[r2SCAN+rVV10] a-SiO2 (4.1 OH/nm²), gain peak (mostly the umbrella of CH3 bonded to Si) in the infrared difference spectrum (after less before, reacting groups only, field normal to the surface, 20 cm-1 line width) of the step O-H* + O-SiMe2(NMe2)* → (O)2SiMe2* + HNMe2 (earlier: SiMe2(NMe2)2 binds at O-H and loses NMe2 as HNMe2), in-plane cell area of 1.5 nm² (remark: not checked against measurements; one small patch, and a learned potential made the glass; the product may have lower forms): IR intensity gained per cell (single-line equivalent at equal height) = 9.0 km/mol
[r2SCAN+rVV10] Si(001)-2×1 with adsorbed H on all spectator sites, gain peak (mostly the symmetric Si-H stretch of SiH3 bonded to Si) in the infrared difference spectrum (after less before, reacting groups only, field normal to the surface, 20 cm-1 line width) of the step Si2H6(g) → SiH3* + SiH3* (at the two atoms of one dimer (bare Si and bare Si)), in-plane cell area of 2.4 nm² (remark: not checked against measurements; this method's intensities are noisy on Si and Ge, and weak ones by twofold or more; the product may have lower forms): IR intensity gained per cell (single-line equivalent at equal height) = 42 km/mol
[r2SCAN+rVV10] β-Si3N4(0001) with 6.0 NH2 and 6.0 NH per nm², gain peak (mostly the antisymmetric N-H stretch of weakly hydrogen-bonded NH2 bonded to Si) in the infrared difference spectrum (after less before, reacting groups only, field normal to the surface, 20 cm-1 line width) of the step N-H* + SiMe3Cl → N-SiMe3* + HCl, 1.5 nm² cell (remark: not checked against measurements; the product may have lower forms): IR intensity gained per cell (single-line equivalent at equal height) = 13 km/mol
[r2SCAN+rVV10] Ge(100)-(2×1), with one H on each dimer atom, gain peak (mostly the antisymmetric deformation of CH3 bonded to Si) in the infrared difference spectrum (after less before, reacting groups only, field normal to the surface, 20 cm-1 line width) of the step Ge-H* + SiMe3(NMe2) → Ge-SiMe3* + HNMe2, 1.3 nm² cell (remark: not checked against measurements; this method's intensities are noisy on Si and Ge, and weak ones by twofold or more; the product may have lower forms): IR intensity gained per cell (single-line equivalent at equal height) = 4.1 km/mol